compound; functional; remark; ΦBn [eV]; ΦBp [eV]
IrSn on Ga2AsP(001); r2SCAN with HSE06 band edges; this method failed its lab check; 1.21; 0.60
interface between Ta3B4 and 3C-SiC(110); r2SCAN with HSE06 band edges; this method failed its lab check; 0.47; 1.75
interface between TaRu and ZnTe(110); r2SCAN with HSE06 band edges; this method failed its lab check; 0.95; 1.01
VNi3 on diamond(001); r2SCAN with HSE06 band edges; this method failed its lab check; 4.34; 0.96
interface between LaSi2 and F-terminated diamond(111); r2SCAN with HSE06 band edges; this method failed its lab check; 0.33; 4.97
interface between La and InGaP2(110); r2SCAN with HSE06 band edges; "this method failed a lab check: a barrier's change between two contacts on one III–V crystal; this method failed a lab check: a barrier's change between two nitrides or other such compounds on Si or Ge"; 0.78; 0.95
PtSi on Si(001), with segregated Ge; r2SCAN with HSE06 band edges; this method failed its lab check; 0.83; 0.29
tetragonal Mo2B(101) on top of tetragonal Rb2CaH4(001); r2SCAN+rVV10 with HSE06 band edges; this method failed a lab check: a barrier's change between two metals on one substrate; 1.12; 3.30